hybrid DFT (HSE06) predicts that the (11$\bar{2}$0) surface of rhombohedral ordered Mg$_{0.5}$Cd$_{0.5}$Te in No. 160 (9.2 Å film) has an ionization potential of 6.08 eV.